compound	space group	system	method	result
VNbS2Se2	P-3m1, #164	ferromagnetic order	optB86b-vdW	DOS near E_F (about ±0.4 eV) 0.621 states/eV per atom; spin polarisation of the electronic states near the Fermi level 10.68 %; maximum site-projected spin moment 0.756 μB
ordered VSe1.5Te0.5	P-6m2, #187	-	rev-vdW-DF2	DOS near E_F (about ±0.4 eV) 0.584 states/eV per atom; spin polarisation of the electronic states near the Fermi level -23.56 %; maximum site-projected spin moment 0.874 μB
Al4Zr2C5 (aluminum zirconium carbide)	R-3m, #166	biaxially strained by +0.75% in the (10-10) plane	DFT-PBEsol	DOS near E_F (about ±0.4 eV) 0.174 states/eV per atom; strain energy 1.615 meV/atom; mean in-plane stress σ_∥ (positive = tensile) 2.961 GPa
Al7N3P3As	Imm2, #44	using the Ga7N3P3As cell parameters	SOGGA	DOS near E_F (about ±0.4 eV) 0.051 states/eV per atom